Crystal & Case & Functional & Remark & Result \\
\hline
(100) silicon substrate, originally bare with buckled dimers in a p(2×2) pattern, that has taken up 0.8 × 10¹⁴ HBr/cm² & recoil ejection of H from the surface, T = 0 K, cell area A = 1.18 nm², outward recoil ⊥ surface, H bound to 1 surface Si, height −0.63 Å relative to the topmost atom & HSE06 on r2SCAN geometries & the same calculation in r2SCAN missed its lab check on differences between elements' cohesive energies & unrelaxed removal energy of neutral H (all atoms fixed) 3.48 eV \\
hydroxylated monoclinic HfO2(001), with 7.6 bridging OH per nm², then modified (OH replaced by F: 0.9 per nm²) & recoil ejection of F from the surface, F atom 0.60 Å below the topmost atom, with 2 F-Hf bonds to the surface, recoil along the outward surface normal, 1.06 nm² cell, 0 K & r2SCAN+rVV10 on r2SCAN geometries & not checked against measurements & unrelaxed removal energy of neutral F (all atoms fixed) 7.40 eV \\